First-principles data

Task: estimate the PBE+D3(BJ) result for trigonal GeSe4V [P-3m1] (1:1 superlattice).
Answer: density 5.911 g/cm³, mean distance to the nearest neighbour 2.526 Å, lattice constant a 3.502 Å, lattice constant c 11.62 Å, mean distance from V to its 6 nearest neighbours 2.516 Å and mean distance from Ge to its 6 nearest neighbours 2.537 Å

Q: What does PBEsol give for trigonal Cd2SeTe [P3m1]?
A: The density is 5.745 g/cm³, the mean distance to the nearest neighbour is 2.683 Å, the lattice constant a is 4.448 Å, the lattice constant c is 7.279 Å and the mean distance from Te to its 4 nearest neighbours is 2.785 Å.

Task: estimate the LDA result for hexagonal AsBaPt [P6_3/mmc].
Answer: density 9.034 g/cm³, mean distance to the nearest neighbour 2.785 Å, lattice constant a 4.273 Å, lattice constant c 9.468 Å and mean distance from Ba to its 12 nearest neighbours 3.419 Å

Task: estimate the PBEsol result for tetragonal AsCaCdH [P4/mmm] (1:1 superlattice).
Answer: density 4.864 g/cm³, mean distance to the nearest neighbour 2.436 Å, lattice constant a 4.549 Å, lattice constant c 7.536 Å, mean distance from Ca to its 2 nearest neighbours 2.275 Å and mean distance from Cd to its 2 nearest neighbours 2.275 Å

Q: What does PBEsol give for rhombohedral Al2GaInP4 [R3m] (2:2 superlattice)?
A: The density is 3.493 g/cm³, the mean distance to the nearest neighbour is 2.379 Å, the lattice constant a is 3.932 Å, the lattice constant c is 77.21 Å, the mean distance from In to its 4 nearest neighbours is 2.493 Å and the mean distance from Ga to its 4 nearest neighbours is 2.386 Å.

Q: What does PBEsol give for monoclinic Ge3S2Se2Sn [Pm] (1:1 superlattice)?
A: The density is 5.226 g/cm³, the mean distance to the nearest neighbour is 2.596 Å, the lattice constant a is 4.058 Å, the lattice constant b is 7.819 Å, the lattice constant c is 5.598 Å and the β of the conventional cell is 91.92 °.

Task: estimate the PBEsol result for tetragonal AgPb [P4/nmm] (2:2 superlattice).
Answer: density 11.28 g/cm³, mean distance to the nearest neighbour 2.940 Å, lattice constant a 3.425 Å, lattice constant c 7.903 Å, mean distance from Pb to its 12 nearest neighbours 3.350 Å and mean distance from Ag to its 12 nearest neighbours 3.092 Å

In experiments on O2Sn (tetragonal, P42/mnm), the density is 6.95 g/cm³ (293 K).
Q: What does PBEsol give for anatase-type O2Sn?
A: The density is 6.050 g/cm³, the mean distance to the nearest neighbour is 2.065 Å, the lattice constant a is 4.015 Å, the lattice constant c is 10.26 Å and the mean distance from Sn to its 6 nearest neighbours is 2.071 Å.

Q: What does PBEsol give for trigonal Li2NaRbSe4 [P-3m1] (2:2 superlattice)?
A: The density is 3.627 g/cm³, the mean distance to the nearest neighbour is 2.774 Å, the lattice constant a is 4.830 Å, the lattice constant c is 19.87 Å, the mean distance from Na to its 6 nearest neighbours is 3.049 Å and the mean distance from Rb to its 6 nearest neighbours is 3.063 Å.

Q: What does PBEsol give for trigonal HgS2Zn [P3m1]?
A: The density is 6.165 g/cm³, the mean distance to the nearest neighbour is 2.378 Å, the lattice constant a is 3.948 Å, the lattice constant c is 6.587 Å and the mean distance from Hg to its 4 nearest neighbours is 2.518 Å.

Q: What does PBE+D3(BJ) give for hexagonal MoNbS2Se2 [P-6m2] (2:2 superlattice)?
A: The density is 5.974 g/cm³, the mean distance to the nearest neighbour is 2.494 Å, the lattice constant a is 3.289 Å, the lattice constant c is 12.19 Å, the mean distance from S to its 3 nearest neighbours is 2.462 Å and the mean distance from Se to its 3 nearest neighbours is 2.526 Å.

Q: What does PBEsol give for NbAl5 [P6322]?
A: The density is 3.927 g/cm³, the mean distance to the nearest neighbour is 2.788 Å, the lattice constant a is 4.980 Å, the lattice constant c is 8.969 Å and the mean distance from Nb to its 12 nearest neighbours is 2.831 Å.

Task: estimate the PBE result for trigonal BaBi4Mg4Sr [P-3m1] (1:1 superlattice).
Answer: density 5.684 g/cm³, mean distance to the nearest neighbour 3.089 Å, lattice constant a 4.886 Å, lattice constant c 16.36 Å, mean distance from Ba to its 6 nearest neighbours 3.591 Å and mean distance from Sr to its 6 nearest neighbours 3.468 Å

Task: estimate the PBE+D3(BJ) result for hexagonal Br3Cl3HfZr [P-62m] (2:2 superlattice).
Answer: density 4.522 g/cm³, mean distance to the nearest neighbour 2.580 Å, lattice constant a 6.569 Å, lattice constant c 12.10 Å, mean distance from Zr to its 8 nearest neighbours 2.721 Å and mean distance from Hf to its 8 nearest neighbours 2.704 Å

Task: estimate the r²SCAN result for rhombohedral Mo3Nb2W3 [R-3m] (2:2 superlattice).
Answer: density 13.09 g/cm³, mean distance to the nearest neighbour 2.760 Å, lattice constant a 9.030 Å, lattice constant c 11.05 Å, mean distance from Mo to its 8 nearest neighbours 2.764 Å and mean distance from W to its 8 nearest neighbours 2.765 Å

Task: estimate the PBE result for AgCuNiIn [P4/mmm] (2 + 2 superlattice).
Answer: density 9.298 g/cm³, mean distance to the nearest neighbour 2.726 Å, lattice constant a 4.100 Å, lattice constant c 14.66 Å, mean distance from Cu to its 12 nearest neighbours 2.825 Å and mean distance from Ni to its 12 nearest neighbours 2.775 Å